Formula; Symmetry; System; Functional; Thermopower at 300 K for a doping level of 1e+18 cm⁻³ [μV K⁻¹]; Thermopower at 300 K for a doping level of 1e+19 cm⁻³ [μV K⁻¹]; Thermopower at 300 K for a doping level of 1e+20 cm⁻³ [μV K⁻¹]
BaGa2O4; #40; conduction-band electrons; r2SCAN + spin-orbit coupling; -372; -185; -55